Calculated properties

## Ga vacancy with added H near the interface of SiO₂ on the polar faces of GaN, 3.3 Å into the GaN from interface 1, the Ga face, (0001), of GaN against SiO2
HSE06 results
remark: one site in one model
net spin moment of the cell at charge -1: 1 μB
d(H–N), shortest bond of the H atom, q = -1: 1.025 Å
IAO charge of the H atom, charge state -1: 0.32 e
largest Hirshfeld-projected spin on any one atom, an N atom, charge state -1: 0.75 μB

## a single Ru adatom on two layers of pseudomorphic Cu on Mo(110)
r²SCAN+rVV10 results
remark: the adatom is metastable, as it's lower once it enters or rearranges the surface; the adatom is partly embedded, or the surface buckles under it; probably depends on the cell's size; functionals disagree on its spin; the added element's arrangement is assumed
energy change when the adatom swaps with a surface atom: 0.003 eV

## hydroxylated β-Ga2O3(010) (5.8 nm⁻² terminal OH, 5.8 nm⁻² bridging OH), etch step *Ga + *OH + HF(g) + H2O(g) → *Ga-F + H2O(g) + H2O(g) (HF turning OH into H2O, with H2O as the proton's relay), simulation box with 1.37 nm² in-plane area
r²SCAN+rVV10 results
change in outward dipole moment per cell after the reaction step and removal of any gaseous product, relative to the surface before the step: -0.24 e Å

## interstitial H in amorphous In-Ge oxide (In:Ge = 5:1), mean over sites, Fermi level at the conduction band minimum, against ½H2
r2SCAN results
remark: a learned potential made the glass; not checked against measurements
formation energy at charge +1: -1.30 eV
formation energy E_form at net charge -1, using only hydride-type structures at net charge -1: 1.56 eV

## an extra Ag atom in amorphous SiO2 of ordinary density, built by bond switching, charge -1, mean over cells' lowest sites
r2SCAN results
remark: this method missed its lab check; the glass is a bond-switching model
NN distance around Ag: 2.25 Å

## the reaction RhCl(PF3)2* → Rh(PF3)2* + Cl* on Rh(111) precovered with 23.5 B per nm², 1.57 nm² cell
optB88-vdW//rev-vdW-DF2 results
remark: the same calculation in rev-vdW-DF2 missed its lab check on clean surfaces' barriers; the layer has a lower arrangement that the search missed; the surface itself rearranges; the search may have missed a lower arrangement of the layer; no saddle, and the path may rise further
highest energy on the proposed pathway, relative to the vapour-phase reactant: -4.00 eV

## AlN(10-10) fully covered with Al-NH2 and N-H groups (one NH2 per top Al, one H per top N), C atom (bonded to 3 H and N; one of 8 alike) of intact adsorbed Hf(NMe2)4, θ = 1.08 nm⁻²
PBEsol ΔSCF on r²SCAN+rVV10 geometries results
remark: its lab check passed, but had no case like this
EB(C 1s) (adsorbate-free surface E_vac = 0, calibrated to one experimental line): 289.42 eV

## AlTi2C (P6_3/mmc), He interstitial defect, He at its preferred site, with 2 Ti and 3 Al in its coordination shell
r2SCAN results
remark: rough, from a coarse k-mesh
defect relaxation volume: 3.1 Å³

## gaseous Pt(OH)(Me-amd), name: (N,N'-dimethylacetamidinato)(hydroxo)platinum
G0W0@ωB97X-D3(BJ)//ωB97X-D3(BJ) results
remark: not checked against measurements
IE of occupied level 25, numbered from the top with degenerate levels merged: 30.0 eV

## interstitial hydrogen near the interface between Si2N2O and Si(001), depth 1.3 Å into Si measured from interface 2, 2 Si neighbours bonded at charge +1, 1 Si at charge -1, Fermi energy at the Si VBM, H2-molecule reference
r2SCAN results
remark: one site in one model; not checked against measurements
formation energy of the defect with charge q = +1: 0.42 eV
formation energy of the defect with charge q = 0: 1.01 eV
formation energy of the defect with charge q = -1: 1.30 eV

## gas-phase ligand exchange CuCl + Si(CH3)3(N(CH3)2) → Cu(N(CH3)2) + SiCl(CH3)3
PBE0-D3(BJ)//ωB97X-D3(BJ) results
remark: not checked against measurements
ΔrH(298 K): 87.1 kJ/mol

## non-crystalline Ga-Zn oxide of metal composition Ga:Zn = 1:5, Ga atom (neighbours O at 1.86, 1.87 and 1.88 Å; nearest metal Zn at 2.68 Å; 1.86 Å from the defect) with the most spin in its sphere at an O vacancy holding one H (charge 0; as H on metal; the missing O was bonded to 1 Ga and 3 Zn; nearest metals Zn at 1.6 Å, Ga at 1.9 Å, Zn at 2.3 Å, Zn at 2.3 Å and Ga at 3.2 Å)
HSE06 on r²SCAN geometries results
remark: not checked against measurements; a learned potential made the glass; it may ionize in a larger cell; this method's Ga and In couplings were 30 to 70% too small in two measured radicals; the isotropic part lacks core polarization; this form is never the stable one in HSE06
isotropic average Tr(A)/3 of the ⁶⁹Ga hyperfine tensor: 2855 MHz
⁶⁹Ga principal hyperfine coupling (smallest in magnitude): 2785 MHz
principal ⁶⁹Ga hyperfine coupling constant of intermediate magnitude: 2788 MHz
gallium-69 principal hyperfine parameter A of largest magnitude: 2992 MHz